Calculated properties

With DFT (r2SCAN), we obtain for the neutral point defect V_Bi in Ti₃Bi [No. 223] (32 atoms per supercell) an average outward movement of the atoms coordinating the defect site of -0.082 angstrom and a largest host-atom relaxation distance of 0.082 angstrom.